DFT results

formula	space group	theory	calculated smallest valence-to-conduction band gap at the same k-point [eV]
HfZrSnSe6	P3m1	PBE0@PBE	2.391